DFT results

C4H5BrN2O (P-1), -1% biaxial strain in the (001) plane
functional: HSE06+BSE
binding energy of the lowest direct exciton: 1.691 eV
energy of the lowest bright exciton: 3.841 eV
refractive index at 589 nm with excitons: 1.823

CsH3Zn2S2O10 (C2/m, monoclinic)
functional: HSE06+BSE
binding energy of the lowest direct exciton: 1.056 eV
refractive index at 589 nm with excitons: 1.680

C6H11NO5 (P1), at 2 GPa
functional: HSE06+BSE
binding energy of the lowest direct exciton: 2.916 eV
energy of the lowest bright exciton: 4.899 eV
refractive index at 589 nm with excitons: 1.688

RbTlSc2S4 (P-6m2)
functional: HSE06+BSE
binding energy of the lowest direct exciton: 0.325 eV

NbTaSrBa3O9 (P3m1, trigonal)
functional: G0W0+BSE
binding energy of the lowest direct exciton: 0.785 eV
energy of the lowest bright exciton: 4.851 eV
refractive index at 589 nm with excitons: 2.096

CaK2Br4 (I4/mmm, tetragonal)
functional: G0W0+BSE
binding energy of the lowest direct exciton: 0.874 eV
energy of the lowest bright exciton: 5.814 eV
refractive index at 589 nm with excitons: 1.708

C2H8N2 (P21/c, monoclinic)
functional: HSE06+BSE
binding energy of the lowest direct exciton: 1.017 eV
energy of the lowest bright exciton: 4.782 eV
refractive index at 589 nm with excitons: 1.714

Sr2CN2H2 (P-3m1, trigonal)
functional: HSE06+BSE
binding energy of the lowest direct exciton: 0.960 eV
energy of the lowest bright exciton: 3.909 eV
refractive index at 589 nm with excitons: 2.035

GaAlNa4F10 (C2/m, monoclinic), +1.8% shear strain between [100] and [010]
functional: HSE06+BSE
binding energy of the lowest direct exciton: 2.255 eV
energy of the lowest bright exciton: 6.435 eV
onset of strong absorption (10 per μm): 6.320 eV
reflectance at 589 nm: 2.981 %
refractive index at 589 nm: 1.417

Kr (P63/mmc, hexagonal), +2% uniaxial strain along [1-100]
functional: HSE06+BSE
binding energy of the lowest direct exciton: 2.033 eV
energy of the lowest bright exciton: 6.601 eV
refractive index at 589 nm with excitons: 1.447
experiment: unstrained Kr (fcc, Fm-3m): exciton binding energy = 1.53 eV (Wannier series Rydberg from n>1 states; n=1 exciton deviates, exciton series spectra); unstrained Kr (solid, Fm-3m): refractive index = 1.367 (at 589 nm, 67 K)

C3H9ClSi (P21/m, monoclinic), at 0.5 GPa
functional: HSE06+BSE
binding energy of the lowest direct exciton: 1.537 eV
energy of the lowest bright exciton: 6.295 eV
refractive index at 589 nm with excitons: 1.697

LuScC3N6 (Cm)
functional: HSE06+BSE
remark: doubtful
binding energy of the lowest direct exciton: 0.767 eV
energy of the lowest bright exciton: 2.717 eV